1. Ba3O2S in P-3m1: DFT-LDA hole mass (harmonic mean over directions) 0.866 m_e
2. Nb2BC in Amm2: MACE-MPA-0 (machine-learned potential) (remark: without LO-TO splitting) top optical phonon 567 cm-1